First-principles data

Task: estimate the r2SCAN meta-GGA result for the (011) surface of PrBO3 (Pnma).
Answer: surface energy 1.06 J/m²

Task: estimate the r2SCAN meta-GGA result for a rhombohedral MoV₆(13-41) slab (R-3, #148).
Answer: surface energy 2.91 J/m²

Task: estimate the r2SCAN meta-GGA result for the (01-18) surface of ScSnO2 (R-3m).
Answer: surface energy 0.73 J/m²

Q: What does r2SCAN meta-GGA give for a monoclinic Y₂PbTe₄(111) slab (P2/m, #10)?
A: The surface energy is 0.29 J/m².

Q: What does r²SCAN+rVV10 give for the (210) surface of LaSbTe (Pnma)?
A: The surface energy is 0.81 J/m².

Task: estimate the r²SCAN+rVV10 result for the (210) surface of Ca3SbN (Pm-3m).
Answer: surface energy 1.25 J/m²

Task: estimate the r2SCAN meta-GGA result for the (20-1) surface of Ti4ON (P2/m).
Answer: surface energy 2.21 J/m²

Task: estimate the r2SCAN meta-GGA result for an orthorhombic Ta₃HfSi₂(010) slab (Fmm2, #42).
Answer: surface energy 2.92 J/m²

Q: What does r2SCAN meta-GGA give for the (100) surface of Rb5O2F (Cmcm)?
A: The surface energy is 0.15 J/m².

Q: What does r2SCAN meta-GGA give for the (001) surface of CuIn5Se4S4 (C2)?
A: The surface energy is 0.48 J/m².

Q: What does r2SCAN meta-GGA give for a rhombohedral Al₂SrAs₂O₇(10-11) slab (R32, #155) (another cut of the same face) (remark: may be polar)?
A: The surface energy is 1.33 J/m².

Q: What does r2SCAN meta-GGA give for the (201) surface of Cu5Au4Al (P-1)?
A: The surface energy is 1.14 J/m².